DFT results

With r2SCAN on r2SCAN+rVV10 geometries, we obtain for a surface Ru atom (bonded to 9 Ru, and to Cl of the adsorbate; 1.2 Å below the adsorbate-free surface's top heavy atom; one of 4 alike) beside reacted Si2Cl6 (split into Cl4Si2 (on O and Ru) and 2 × Cl (on Ru)) on Ru(0001) with a quarter monolayer of atomic oxygen adsorbed at hcp hollows in a (2×2) arrangement (adsorbed at an areal density of 0.99/nm²) (remark: other products may be lower) a Bader effective charge of ruthenium in the ground state of 0.11 e, a Ru Bader charge (core-hole state, incl. hole charge) of -0.18 e and a highest minus lowest initial-state Ru 3d5/2 core-level shift (CLS) among like atoms of 0.27 eV.
Calculations on a surface Ru atom (bonded to 6 Al and 4 Ru, and to O of the adsorbate; 0.1 Å above the adsorbate-free surface's top heavy atom) beside intact adsorbed SOCl2 on clean RuAl(110) (adsorbed at an areal density of 1.00/nm²) with r2SCAN on r2SCAN+rVV10 geometries (remark: partly dissociated, with a bond stretched by over 18%; at best metastable, as a reacted form is lower) yield a Bader effective charge of ruthenium in the ground state of -1.39 e and a Ru Bader charge (core-hole state, incl. hole charge) of -1.30 e.